DFT results

* substitutional Cl at the Ru site of the Σ5 (210)[001] symmetric tilt grain boundary in CsCl-type RuAl, one solute atom per 1.19 nm²: GGA-PBEsol (remark: not checked against measurements) ΔE_seg for the lowest-energy segregation site, bulk RuAl substitutional reference (negative = attractive) -1.45 eV
* S substituting for Ru at the metastable form of the coincidence interface of RuAl(110) with O-terminated α-quartz SiO2(0001), substituting for Ru 0.6 Å from the interface plane, one solute atom per 1.26 nm², matched at 10:6 surface cells, rotated by 0°, SiO2 strained by 1.1% and -1%: r²SCAN (remark: not checked against measurements; an idealized interface, with no sites tried inside the SiO2; the partner has distorted; the clean interface may be only metastable; a lower, rearranged form isn't counted; the host has moments that may be an artifact; the interface was relaxed in a higher electronic state) E_seg relative to a substitutional site in bulk RuAl (negative if bound) -3.55 eV